Computed values

Within r2SCAN, a Zn atom (with a share of the trapped electrons; neighbours O at 1.96, 1.98 and 2.12 Å; nearest metal In at 2.58 Å; 1.74 Å from the defect) at an O vacancy (charge 0; the missing O was bonded to 1 In, 1 Ga and 1 Zn; nearest metals In at 1.5 Å, Zn at 1.7 Å, Ga at 2.7 Å, Zn at 2.9 Å and Zn at 3.5 Å) in underdense amorphous InGaZnO₄ of density 4.75 g/cm³ (remark: a learned potential made the glass; includes a lasting rearrangement of the glass) is found to have a change in s-orbital occupation in the atomic sphere relative to the same atom in the defect-free structure of 0.06.